Computed values

BeP₃SbSi₂Zn [P1]; HSE06; volume: 19.6 Å³/atom
O₆SSrTe [R3]; r2SCAN+D3(BJ)-ATM; static permittivity: 4.1
Cd₃HgMg₂S₃Te₃ [P31m]; r2SCAN+SOC; hole mass (harmonic mean over directions): 0.319 m_e; energy of mixing from MgCdSTe and HgCdSTe in the P3m1 structure: 0.518 meV/atom
ordered MoAs₀.₅P₀.₅ [Imm2], using the Ta₂AsP cell parameters; r²SCAN; density of states within about 0.2 eV of the Fermi level: 0.682 states/eV per atom; mean Fermi velocity: 3.456 10⁵ m/s; Drude plasma energy (mean over directions): 3.937 eV; resistivity times mean free path, ρλ (mean over directions): 13.04 10⁻¹⁶ Ω m²
MgSnTe₂ [R3̄m], under an applied pressure of 2 GPa; r²SCAN; volume: 28.3 Å³/atom
AlGa₂Ni₃ [P3̄m1]; LDA; volume: 11.5 Å³/atom
CCuNb₂S₂ [P3m1], biaxial ε_∥ = -1%, (112̄0) plane; rev-vdW-DF2; density of states within about 0.2 eV of the Fermi level: 0.272 states/eV per atom
V2MoRh [Fm-3m]; PET-OMat-S (machine-learned potential); bulk modulus: 213 GPa